First-principles data

When MoSi$_2$(110) on top of Fe$_3$Al$_2$Si$_3$(001) is calculated with r2SCAN+rVV10, the minimum atom–atom distance between film and substrate is 2.24 Å and the interfacial dipole is -0.25 eV.
When TaN(10-11) (P-6m2) on top of Sn$_2$S$_3$(001) is calculated with r2SCAN+rVV10, the minimum atom–atom distance between film and substrate is 2.32 Å and the interfacial dipole is -1.07 eV.
We ran r2SCAN+rVV10 on YAg(110) on top of SrZrN$_2$(10-14) and found that its minimum atom–atom distance between film and substrate is 2.29 Å and its interfacial dipole is 1.40 eV.
We ran r2SCAN+rVV10 on Pm-3n Mo3Ga(100) on P4/nmm BaHCl(001) and found that its minimum atom–atom distance between film and substrate is 2.61 Å and its interfacial dipole is 1.22 eV.
We ran r2SCAN+rVV10 on FePt(001) on top of PtP$_2$(100) and found that its minimum atom–atom distance between film and substrate is 2.28 Å and its interfacial dipole is -1.19 eV.
When Fm-3m Pt(110) on P6222 CrSi2(10-10) is calculated with r2SCAN+rVV10, the minimum atom–atom distance between film and substrate is 2.26 Å.
We ran r2SCAN+rVV10 on VNi$_3$(101) on top of La$_2$Zr$_2$O$_7$(110) and found that its minimum atom–atom distance between film and substrate is 1.83 Å and its interfacial dipole is 1.18 eV.
We ran r2SCAN+rVV10 on ZrPtGe(100) on top of NaTmS$_2$(10-14) and found that its minimum atom–atom distance between film and substrate is 2.53 Å and its interfacial dipole is 0.90 eV.
We ran r2SCAN+rVV10 on TiSi$_2$(111) (Fddd) on top of InSb(110) and found that its minimum atom–atom distance between film and substrate is 2.56 Å and its interfacial dipole is 0.34 eV.
When Pm-3m LaPb3(100) on Pnma Sb2S3(100) is calculated with r2SCAN+rVV10, the minimum atom–atom distance between film and substrate is 2.84 Å and the interfacial dipole is -1.20 eV.
When LaCuO$_3$(10-14) on top of Cs$_2$Se$_3$(010) is calculated with r2SCAN+rVV10, the minimum atom–atom distance between film and substrate is 2.03 Å and the interfacial dipole is 2.74 eV.
We ran r2SCAN+rVV10 on AlB2-type YSi$_2$(11-20) on top of K$_2$O(111) and found that its minimum atom–atom distance between film and substrate is 3.45 Å and its interfacial dipole is 1.72 eV.